{"compound": "(10-17)-oriented rhombohedral ordered Ga0.4Al0.6 surface", "space_group": "No. 166", "method": "DFT-r2SCAN", "work function Φ [eV]": 4.2}
{"compound": "(131)-oriented orthorhombic SrInSn4 surface", "space_group": "No. 65", "method": "DFT-PBEsol", "work function Φ [eV]": 3.7}
{"compound": "(10-1)-oriented monoclinic MoTc4Si3 surface", "space_group": "No. 12", "method": "DFT-r2SCAN", "work function Φ [eV]": 4.8}
{"compound": "(101)-oriented orthorhombic Hf3Be2C4 surface", "space_group": "No. 58", "method": "DFT-r2SCAN", "work function Φ [eV]": 3.1}
{"compound": "(001)-oriented tetragonal Ba2Zn surface", "space_group": "No. 139", "method": "r2SCAN+rVV10", "work function Φ [eV]": 2.7}
{"compound": "NiHg", "space_group": "Pm-3m", "system": "(110) surface, no spin", "method": "DFT-r2SCAN", "work function Φ [eV]": 4.7}
{"compound": "(110)-oriented tetragonal Fe2CoNi surface", "space_group": "No. 123", "method": "DFT-r2SCAN", "work function Φ [eV]": 4.8}
{"compound": "(102)-oriented tetragonal ScMnPd2 surface", "space_group": "No. 123", "method": "DFT-r2SCAN", "work function Φ [eV]": 4.0}